First-principles data

## SrPd4O8 in R-3m, #166
r²SCAN results
computed band gap: 0.0 eV

## BaMg2La in Fm-3m, #225
PBEsol+SOC results
computed band gap: 0.0 eV

## Ca2MgO3 in Immm, #71
HSE results
computed band gap: 5.9 eV

## MgCd3SSe3 in P3m1
r²SCANh results
computed band gap: 2.1 eV

## Gd2Zn2In in P4/mbm, #127, at the lattice parameters of Gd2Cu2In
HSE12s results
computed band gap: 0.0 eV

## mercury(II) cyanamide in P21/c, #14, biaxially strained by -0.5% in the (001) plane
rev-vdW-DF2 results
computed band gap: 1.8 eV

## copper(I) cyanide in P6mm, #183, biaxially strained by +1.2% in the (11-20) plane
GGA-PBEsol results
computed band gap: 0.9 eV

## O2BrF in Cc
DD-RSH-CAM results
computed band gap: 7.1 eV

## Nb5Ru in Cmmm, #65, +1.5% [001]/[100] shear strain
r²SCAN results
computed band gap: 0.0 eV

## Nb5Ta in P-62m
GGA-PBEsol results
computed band gap: 0.0 eV

## C6H14F2N2O10Sn2 in P-1, #2, at 2 GPa
r²SCAN+rVV10 results
computed band gap: 2.9 eV

## Mn2GeCl6 in C2/m, #12, at the lattice parameters of Mn2GeBr6
HSE results
computed band gap: 4.3 eV

## Pb3CdSSe3 in P4mm, #99, biaxially strained by -0.5% in the (001) plane
rSCAN results
remark: doubtful: the gap is so narrow that the bands may be crossed or inverted
computed band gap: 0.1 eV

## BaAg2GeSe3S in Cm, #8, biaxially strained by -1.5% in the (010) plane
optB88-vdW results
remark: doubtful: the gap is so narrow that the bands may be crossed or inverted
computed band gap: 0.1 eV

## ordered Mo0.5W0.5SiC2 in P3m1, #156
r²SCAN-L results
computed band gap: 0.0 eV

## CaSnC2O6 in R-3, #148
PBE0-1/3 results
computed band gap: 6.1 eV

## CsGeSbCl6 in P312, #149, at the lattice parameters of CsGeSbBr6
HSE results
computed band gap: 3.6 eV

## ordered MoReS2.5Te0.5Se in Pm, #6, +0.5% uniaxial strain parallel to [100]
r²SCAN results
computed band gap: 0.0 eV

## C4H24F12N12Zr2 in P-1, #2
RS-DDH results
remark: doubtful: the cell may not be fully relaxed
computed band gap: 9.3 eV

## Cu2Sn2Te3 in P21/c, #14
GGA-PBEsol results
computed band gap: 0.0 eV

## Sc3GaAlSb5 in Imm2
HSE results
computed band gap: 1.3 eV

## Ag2Al in Pmmn, #59, biaxially strained by -0.5% in the (001) plane
HSE results
computed band gap: 0.0 eV

## ZrHfO4 in R-3m
PBE0@PBE results
computed band gap: 6.2 eV

## AcAgTeO6 in P312, #149
r²SCAN results
remark: doubtful: a missing or small moment may come from starting with too little spin, or none
computed band gap: 0.0 eV